DFT results

LDA gives the (010) surface of monoclinic KO3Cl [P21/m] (8.4 Å film) a surface formation energy of 0.32 J m⁻².

LAK gives the (0001) surface of beta-Si3N4 [P63/m] (4.4 Å film) (remark: doubtful: it includes the strain energy of another functional's geometry) a surface formation energy of 3.15 J m⁻². Measurements on Si3N4 (phase not stated) find a mean surface energy of 1.8 J/m² (powder, clean, not oxidised).

PBE gives the (110) surface of Cd1 Te1 (6.9 Å thick) a surface formation energy of 0.27 J m⁻².

r2SCAN predicts that the (10-10) surface of V2AlC MAX phase [#194] (12.5 Å thick) has a surface formation energy of 3.28 J m⁻².